Simulation summary

Q: What does r2SCAN give for a vanadium substitutional on Ti (site 1 of 3) in trigonal Ti<sub>5</sub>TaC<sub>4</sub>Si<sub>2</sub> (space group P-3m1) (1-in-20 replacement)?
A: The ΔE<sub>sub</sub> is 0.65 eV.

Q: What does r2SCAN+rVV10 give for a (110)-oriented surface of tetragonal WAs (tungsten arsenide) (space group I4<sub>1</sub>md) (5.9 Å thick film) (remark: doubtful: it includes the strain energy of another functional's geometry)?
A: The surface formation energy is 1.61 J/m2.

Task: estimate the BEEF-vdW result for a neutral Au vacancy in La2Au3Zn6 (space group P31m) (33-atom cell).
Answer: density of states within about 0.4 eV of the Fermi energy 0.609 states/eV per atom

Q: What does vdW-DF2 give for N<sub>O</sub> (5-fold site) in orthorhombic GdAlO<sub>3</sub> (gadolinium aluminate) (space group Imma) (1-in-24 replacement)?
A: The net spin magnetisation per cell is 55 μB and the maximum spin magnetic moment on a single atom is 6.759 μB.

Task: estimate the PET-MAD-S 1.6 (machine-learned potential) result for tetragonal BeCu<sub>2</sub>Br<sub>4</sub> (beryllium copper bromide) (space group I-42m).
Answer: compression modulus 28 GPa

Q: What does SCAN+rVV10 give for V<sub>Zn</sub><sup>×</sup> in spinel zinc cobaltite (28 atoms per supercell)?
A: The net spin magnetisation per cell is 2 μB and the maximum spin magnetic moment on a single atom is 0.211 μB.

Task: estimate the optB88-vdW result for a freestanding sheet of monoclinic Ge<sub>2</sub>BiSb<sub>3</sub>Te<sub>8</sub> (space group Pm) (layer number N = 1).
Answer: calculated minimum direct band gap 0.572 eV

Q: What does PBEsol give for the (010) surface of Ti4MoBi (space group C2/m) (5.1 Å film)?
A: The work function φ is 3.55 eV.

Q: What does r2SCAN give for a vanadium substitutional on Ta in tetragonal Ti-Ta-W compound TiTaW<sub>6</sub> (space group P4/mmm) (1-in-4 replacement)?
A: The density of states within about 0.4 eV of the Fermi energy is 0.590 states/eV per atom.

Q: What does PBEsol give for monoclinic Nb<sub>2</sub>VSe<sub>4</sub> (niobium vanadium selenide) (space group C2/m) (remark: not the ground state)?
A: The volume is 18.8 Å^3/atom.

Q: What does PET-MAD-S 1.6 (machine-learned potential) give for rhombohedral SrHfP<sub>2</sub> (strontium hafnium phosphide) (space group R3m)?
A: The Hill shear modulus is 50.36 GPa, the aggregate Young's modulus Y (VRH) is 124.8 GPa, the elastic tensor component C<sub>11</sub> is 141.2 GPa, the elastic tensor component C<sub>12</sub> is 44.32 GPa, the elastic tensor component C<sub>13</sub> is 44.18 GPa and the elastic tensor component C<sub>33</sub> is 173.3 GPa.

Q: What does optB88-vdW give for a trigonal Pt-Cu-Al compound Pt<sub>3</sub>CuAl<sub>6</sub>(11-20) slab (space group P3m1) (6.3 Å thick film) (remark: doubtful: it includes the strain energy of another functional's geometry)?
A: The surface formation energy is 1.42 J/m2.